Calculated properties

r²SCAN predicts that Si: the Si(001) surface with 3 N and 2 O added, structure 52b744 has an energy difference ΔE with respect to the starting configuration of -5.78 eV.